free-standing (010) slab of polar orthorhombic (Pca21) Hf<sub>0.5</sub>Zr<sub>0.5</sub>O<sub>2</sub> with 6 cation layers, polar axis c, Hf and Zr in alternate planes, with 2 H2O taken up on each face per 27 Å² cell
functional: r2SCAN+rVV10
remark: the same calculation in HSE06 missed its lab check; sensitive to the arrangement of H; the k-mesh can miss a band edge
IE from the bulk valence band edge (two-face mean): 7.01 eV

free-standing (101) slab of tetragonal (P42/nmc) ZrO<sub>2</sub> with 5 cation layers, indexed on a 3.6 × 3.6 × 5.2 Å cell, with 4 × (O replaced by NH) on each face per 45 Å² cell
functional: one-shot HSE06 on r2SCAN+rVV10 orbitals and geometries
remark: this method missed its lab check; sensitive to the arrangement of H; the k-mesh can miss a band edge
IE from the bulk valence band edge (two-face mean): 6.69 eV

a free-standing (101) film of 5 cation layers cut from tetragonal (P42/nmc) HfO2, indexed on a 3.6 × 3.6 × 5.2 Å cell, with 1 HF taken up on each face per 45 Å² cell
functional: one-shot HSE06 on r2SCAN+rVV10 orbitals and geometries
remark: this method missed its lab check; sensitive to the arrangement of H; the k-mesh can miss a band edge
IE from the bulk valence band edge (two-face mean): 8.58 eV

C2/m β-Ga<sub>2</sub>O<sub>3</sub> as a free-standing (100) film of 6 cation layers, indexed on a 12.2 × 3.0 × 5.8 Å cell, 2×1 cell, with 1 × (O added as a peroxide) on each face per 35 Å² cell
functional: one-shot HSE06 on r2SCAN+rVV10 orbitals and geometries
remark: this method missed its lab check; the k-mesh can miss a band edge
IE from the bulk valence band edge (two-face mean): 8.80 eV

a free-standing (110) film of 4 cation layers cut from α-PbO2-type (Pbcn) TiO2, indexed on a 4.5 × 5.5 × 4.9 Å cell, bare
functional: r2SCAN+rVV10
remark: the same calculation in HSE06 missed its lab check; the k-mesh can miss a band edge
IE from the bulk valence band edge (two-face mean): 7.50 eV